amorphous mixed oxide of indium, gallium and zinc in the atomic proportions 10:1:1, O atom (bonded to 3 In; 3.84 Å from the defect) at interstitial H (charge -1; as a hydroxyl; nearest metals In at 2.5 Å, In at 2.6 Å, In at 2.8 Å, In at 2.8 Å and Zn at 3.4 Å)
functional: HSE06 on r2SCAN geometries
remark: such values missed their lab check; a learned potential made the glass; it may ionize in a larger cell; metals trap two of the electrons, and in HSE06 such forms are almost never as stable as charge +1
quadrupole coupling C_Q of ¹⁷O: 4.95 MHz

amorphous Al2O3 film surface with an areal OH density of 7.2/nm², reaction Si3H8 → SiH(SiH3)2* + H*, 1.11 nm² cell
functional: HSE06-D3(BJ)//r2SCAN+rVV10
remark: r2SCAN+rVV10 missed its lab check on barriers; a higher saddle may lie on the way; includes a surface proton's move; one patch of a glass that a learned potential made; the slab has a lower form
activation barrier (from the adsorbed state): 1.54 eV

vitreous Al2SiO5, one N2 molecule, at one cell's bottleneck, in a ring of 4 Al, 2 Si and 6 O atoms, centred 1.57 Å from the nearest atom of the undisturbed glass, closest contact N to O 2.40 Å, at the transition state
functional: r2SCAN+rVV10
remark: a learned potential made the glass; bonds of the glass change; a lower path may be missing
Bader charge of the molecule: -0.14 e
bond length in the molecule: 1.116 Å
largest displacement of an atom of the glass: 0.88 Å
strain energy of the glass: 1.37 eV

Ca3Pd [Pnma], r2SCAN structure, axes c < a < b
functional: r2SCAN + spin-orbit coupling
ballistic conductance per area (across the (001) plane): 0.296 ×10¹⁵ S/m²
ballistic conductance per area (across the (100) plane): 0.275 ×10¹⁵ S/m²
ballistic conductance per area (across the (010) plane): 0.226 ×10¹⁵ S/m²
ballistic conductance per area (across the (110) plane): 0.264 ×10¹⁵ S/m²
ballistic conductance per area (across the (101) plane): 0.278 ×10¹⁵ S/m²
ballistic conductance per area (across the (011) plane): 0.278 ×10¹⁵ S/m²

orthorhombic BaCd2 [Imma, #74], r2SCAN structure, axes a < b < c
functional: DFT (r2SCAN)
ballistic conductance per area (across the (001) plane): 0.240 ×10¹⁵ S/m²
ballistic conductance per area (across the (100) plane): 0.276 ×10¹⁵ S/m²
ballistic conductance per area (across the (010) plane): 0.226 ×10¹⁵ S/m²
ballistic conductance per area (across the (110) plane): 0.270 ×10¹⁵ S/m²
ballistic conductance per area (across the (101) plane): 0.265 ×10¹⁵ S/m²
ballistic conductance per area (across the (011) plane): 0.244 ×10¹⁵ S/m²

amorphous mixed oxide of indium, gallium and zinc in the atomic proportions 4:1:1, O atom (bonded to 2 In, 1 Ga and 1 Zn at 1.99 to 2.23 Å), defect-free, quenched sample 4
functional: HSE06 on r2SCAN geometries
remark: such values missed their lab check; a learned potential made the glass
quadrupole coupling C_Q of ¹⁷O: 3.07 MHz

tetragonal P42/nmc phase of Hf0.5Zr0.5O2 with Sn on 6.25% of the cation sublattice and charge-uncompensated vacancies on 3.12% of the O sublattice, stress-free, one quasi-random Hf15Zr15Sn2O62 cell
functional: DFT (PBEsol)
remark: the same calculation in r2SCAN+rVV10 missed its lab check
energy relative to the polar Pca21 phase: 26.4 meV per formula unit

aqueous cleavage of the Si-O bond of Si(OSi(OH)3)2F-OSi(OH)3 (a cluster model of SiO2) by OH⁻, 3 further explicit waters, etchant at 1 mol/L, associative path
functional: LC-ωPBE-D3(BJ)/SMD//B3LYP-D4
remark: this method missed its lab check; the change with temperature is unreliable
log10 of the Eyring rate per bond in s⁻¹ (80 °C, 1 mol/L of etchant): 4.7

(40-43)-oriented hexagonal Ru surface [P63/mmc, #194], unreconstructed, terrace ending in a close pair of planes, vicinal to (10-11), second lowest-energy edge termination in PBEsol, whose least coordinated atom is Ru with 6 neighbours
functional: LDA on rescaled PBEsol geometries
remark: not checked against measurements
surface energy: 3.78 J/m2

fcc Al Σ5 (310)[001] symmetric tilt grain boundary
functional: DFT (PBEsol)
remark: not checked against measurements
work of separation: 1.85 J/m²

gaseous GaH2(OMe)⁺, doublet, cation of: dihydrido(methoxo)gallium
functional: ωB97X-D3(BJ)
Ga-H distance (center to ligand): 1.529 Å
Ga-O distance: 1.988 Å
H-Ga-H angle: 153 degrees
H-Ga-O angle: 103 degrees

gas-phase reaction ZrCl3(iPr-amd) → ZrCl3 + iPr-amd, iPr-amd: N,N'-diisopropylacetamidinato
functional: a collision-limit estimate on PBE0-D3(BJ)
remark: not checked against measurements
log10 of an upper bound on the high-pressure rate constant in s⁻¹ (200 °C): -29.9
log10 of an upper bound on the high-pressure rate constant in s⁻¹ (300 °C): -21.2
log10 of an upper bound on the high-pressure rate constant in s⁻¹ (400 °C): -15.1

BH2N(C(CH3)(NCH(CH3)2))(CH(CH3)2) bound to the (111) facet of Cu
functional: detailed balance with unit sticking on rev-vdW-DF2
remark: this method missed its lab check on binding energies
log10 of the desorption rate constant in s⁻¹ (200 °C): 9.1
log10 of the desorption rate constant in s⁻¹ (300 °C): 10.9
log10 of the desorption rate constant in s⁻¹ (400 °C): 12.2

bare TiN(100) versus amorphous SiO2 with 4.1 OH per nm², initial uptake of tricarbonyl(cycloheptatriene)molybdenum after the inhibitor acetic acid (100 Pa; a layer with a one-molecule gap in each cell wherever it stays), precursor at 10 Pa
functional: transition-state theory on optB88-vdW//r2SCAN+rVV10 (no better than guessing on published processes)
remark: r2SCAN+rVV10 missed its lab check on sticking probabilities; first steps on ideal surfaces, not a film's selectivity; one patch of a glass that a learned potential made; the limits are for a further step that takes 1 s or no time; the slab has a lower form; this approach missed its lab check on selectivity; uptake on SiO2 may be too high; uptake on TiN(100) is rough
lower limit of log10 of the uptake rate on TiN(100) over that on SiO2 (150 °C): -7.7
upper limit of log10 of the uptake rate on TiN(100) over that on SiO2 (150 °C): 6.9

O-atom loss on electron ionization of gaseous AsOBr2 (products: AsBr2⁺ + O + 2 e⁻)
functional: r2SCAN-D4//ωB97X-D3(BJ)
remark: not checked against measurements
thermochemical threshold energy at 0 K: 11.96 eV

I-atom loss on electron ionization of gaseous LuI2 (products: LuI⁺ + I + 2 e⁻)
functional: r2SCAN-D4//ωB97X-D3(BJ)
remark: not checked against measurements
thermochemical threshold energy at 0 K: 10.15 eV